formula  space group  case  theory  remark  result  experimental value
orthorhombic MoSi2 (molybdenum disilicide)  Pnma  (001) slab, film 4.2 angstroms in thickness  DFT (LDA)  -  WF 4.15 eV  MoSi2 (I4/mmm): work function 4.73 eV
AgGePS  R3m  -  DFT-r2SCAN  -  lattice parameter along the a axis 3.817 Å; unit-cell parameter c 20.35 Å; density 4.725 g/cm3; mean distance to the closest neighbouring atom 2.268 Å; average bond length from Ag to its 4 closest atoms 2.500 Å  -
filled skutterudite SrRu4Sb12  -  antimony-site bismuth, substituted fraction x = 1/24  DFT-HSE06  -  ΔE_sub 0.51 eV  -
trigonal SnSiTe3  P-31m  two-dimensional crystal, 1-layer slab  DFT-HSE06  doubtful  computed bandgap energy 0.21 eV  -
monoclinic Hf2NbVN4 (010)  Cm  film 6.2 angstroms in thickness  optPBE-vdW  doubtful: it includes the strain energy of another functional's geometry  specific surface energy 2.67 J/m²  -
monoclinic Ba2SrZn3O6  C2  -  DFT-PBEsol  -  electron effective mass 0.37 m_0  -
monoclinic ordered BaAs2.5P0.5  Cm  -  DFT-HSE06  -  Voigt–Reuss–Hill shear modulus 22.01 GPa; E_Hill 55.53 GPa; E_mix (ref. BaP3 and BaAs3, both C2/m) 5.630 meV atom⁻¹; isotropic Poisson ratio (VRH) 0.262; vL (polycrystal) 3.647 km/s; transverse sound velocity vt of the polycrystalline aggregate 2.072 km/s  -
triclinic CuClI (010)  P-1  film 11.7 angstroms in thickness  DFT-r2SCAN  -  density of electronic states g(E) within roughly 0.2 eV on either side of the Fermi level 1.165 states/eV per atom  -
BaSn2O3  Pnna  neutral Sn interstitial, 24-atom cell  DFT-PBEsol  -  computed maximum gap around the Fermi energy 0.432 eV; computed highest occupied to lowest unoccupied eigenvalue gap 0.432 eV  -
tetragonal ordered W0.5Mo0.5Si (110)  P4mm  film 11.2 angstroms in thickness  DFT-r2SCAN  -  density of electronic states g(E) within roughly 0.2 eV on either side of the Fermi level 0.480 states/eV per atom  -
orthorhombic WMoRu5Ag  Amm2  -  HISS  -  computed bandgap energy 0.00 eV  -
rhombohedral ordered Sr0.5Ca0.5Sn3 (0001)  R-3m  film 10.9 angstroms in thickness  DFT-r2SCAN  -  mean distance to the closest neighbouring atom 3.144 Å; slab thickness d between the centres of the outermost atoms 8.693 Å; shortest interatomic contact 3.027 Å  -